compound, space group, system, functional, remark, hole mass (harmonic mean over directions) [m_e]
SnF₄, C2/c, 1 GPa, HISS, doubtful, 3.320